First-principles data

compound, space group, case, method, remark, result
HfN, Fm-3m, "Rh on N's site, rich limits set by the pure elements or spontaneous vacancies, ignoring other compounds", r2SCAN meta-GGA, not checked against measurements, "solution energy of Rh under Hf-rich conditions, relative to bulk Rh 2.81 eV; solution energy of Rh under N-rich conditions, relative to bulk Rh 3.69 eV"
TaB2, P6/mmm, Be on B's site, PBEsol on r²SCAN geometries, not checked against measurements, "Be impurity formation energy, referenced to bulk Be and bulk B -0.17 eV"
NbB2, P6/mmm, Sc on Nb's site, RPBE on r²SCAN geometries, not checked against measurements, "Sc impurity formation energy, referenced to bulk Sc and bulk Nb -1.24 eV"
NiSi, No. 62, "iodine trapped by the nickel vacancy, I coordinated by 5 Ni and 4 Si, one Si displaced from its site onto the Ni sublattice, vacancy formation energy included, I from HI with H2 as by-product, removed Ni referenced to elemental Ni", r2SCAN meta-GGA, not checked against measurements, dissolution energy neglecting zero-point vibrations 6.84 eV; heat of solution with zero-point correction 6.86 eV
Ta5N6, No. 193, Na_{i}, RPBE on r²SCAN geometries, not checked against measurements, heat of solution of Na from bulk sodium 0.90 eV
Ta2C, No. 164, "Cl_{i}, lowest-energy site, Cl referenced to gas-phase Cl2", RPBE on rescaled r²SCAN geometries, "not checked against measurements; the lowest interstitial has a host atom off its site, which may take a high barrier to reach; in the undisturbed crystal it would dissolve less, bind to vacancies more strongly and perhaps move faster", dissolution energy neglecting zero-point vibrations 4.82 eV; E_sol incl. r2SCAN ZPE 4.87 eV
Al3Nb, No. 139, "Ru_{Al}, lowest-energy inequivalent site", r2SCAN meta-GGA, not checked against measurements, "Ru impurity formation energy, referenced to bulk Ru and bulk Al 1.32 eV"
MoN, No. 62, Sn_{N}, optB86b-vdW on r²SCAN geometries, "not checked against measurements; the perfect host can distort, which makes this less sure", E_sol(Sn) vs. bulk Sn and N2 9.13 eV